Calculated properties

- YNb2O5N in Pnma: r²SCAN density 5.57 g/cm³, energy above competing phases 78 meV/atom, cohesive energy 6.89 eV/atom
- Bi5Ir2O12 in C2/m: PBEsol density 9.88 g/cm³, energy above competing phases 29 meV/atom, states at Fermi level 0.31 per eV per atom
- CaRu2B2 in I4/mmm, spin-restricted: r²SCAN density 5.65 g/cm³, cohesive energy 5.82 eV/atom, states at Fermi level 0.358 per eV per atom
- Pd2V8O15 in C2/c: r²SCAN density 5.55 g/cm³, cohesive energy 5.74 eV/atom
- cubic PbTiO3 in Pm-3m: r²SCAN density 8.26 g/cm³, energy above competing phases 30 meV/atom, cohesive energy 5.72 eV/atom; vs measured: PbTiO3 (P4mm): density = 7.9 g/cm³ (single crystal)
- Zr4Zn2O in C2/m: r²SCAN density 6.92 g/cm³, energy above competing phases 26 meV/atom, cohesive energy 5.09 eV/atom, states at Fermi level 0.87 per eV per atom
- Sc2Al in P63/mmc: r²SCAN density 3.04 g/cm³, energy above competing phases -19 meV/atom, cohesive energy 4.25 eV/atom, states at Fermi level 0.90 per eV per atom
- gahnite (ZnAl2O4): r²SCAN density 4.62 g/cm³, energy above competing phases -66 meV/atom, cohesive energy 5.76 eV/atom; vs measured: density = 4.55 g/cm³ (gahnite)